Computed values

When the reaction Ir(C2H4)2(Cp)* → Ir(cyclo[CCHCHCHCH])(C2H4)2* + H* on Ir(111) precovered with 1.9 (Cp) per nm² (slab cell with a surface area of 1.61 nm²) is calculated with r2SCAN+rVV10//rev-vdW-DF2 (remark: the same calculation in rev-vdW-DF2 missed its lab check on clean surfaces' barriers; the layer has a lower arrangement that the search missed; the barrier may be too high, as the path starts above the reactants' lowest state; any barrier to entering the layer is left out), the ETS relative to the gas-phase reactant is -0.87 eV.